Calculated properties

Compound; Symmetry; Case; Method; Remark; Result; expt.
zinc-blende SnGe; -; [110]–[001] shear strain: +0.75%; DFT-PBE; -; "D(E) averaged from about 0.2 eV below to about 0.2 eV above E_F 0.055 states/eV per atom; energy relative to the unstrained structure 0.154 meV atom⁻¹; shear stress τ 0.233 GPa"; -
Ag3Co3Sn2; No. 160; ferromagnetic; DFT-PBEsol; -; magnetization M 0.36 Bohr magnetons per atom; -
Ni3Fe; R-3m; -1.2% uniaxial strain along [0001]; DFT-PBE; -; magnetization M 1.07 Bohr magnetons per atom; unstrained Ni3Fe (Cu3Au type, Pm-3m): saturation moment per atom = 1.2 μB (0 K, ordered state)
NiAl2; No. 164; -; DFT-PBEsol; doubtful; average Fermi velocity 5.806 10⁵ m/s; -
Ti3Ta3Al2C4; P-3m1; -0.8% biaxial strain in the (11-20) plane; DFT-PBE; -; "c lattice constant 18.78 angstrom; density 8.425 g cm⁻³; average distance from each atom to its closest neighbor 2.259 angstrom; minimum first-shell distance around C 2.075 angstrom; maximum distance from C to its first-shell neighbors 2.222 angstrom; ε_zz (z normal to the (11-20) plane) 0.405 %"; -
Mg2Cd3HgTe6; No. 8; -; DFT (LDA); doubtful: it includes the strain energy of another functional's geometry; enthalpy of formation -0.41 eV atom⁻¹; -
Mg3ZnSe4; No. 65; -; SevenNet-0 (machine-learned potential); without LO-TO splitting; highest Γ-point phonon frequency 292 cm-1; -
YInN2; No. 166; at the lattice parameters of ScInN2; DFT-PBE; -; calculated smallest direct gap 2.773 eV; -
TaNbIr2; No. 123; biaxial ε_∥ = -1.6%, (001) plane; DFT-PBEsol; without LO-TO splitting; highest Γ-point phonon frequency 222 cm-1; -
Sc5B2N7; No. 160; -; DFT (LDA); -; direction-averaged hole mass m_h (harmonic mean) 4.599 m_e; -
Y2NiAlO6; No. 123; at p = 4.5 GPa; DFT-PBE; doubtful; magnetization M 0.04 Bohr magnetons per atom; -
cristobalite-type boron arsenate; -; biaxial ε_∥ = +3%, (001) plane; TPSS; -; calculated smallest direct gap 4.899 eV; -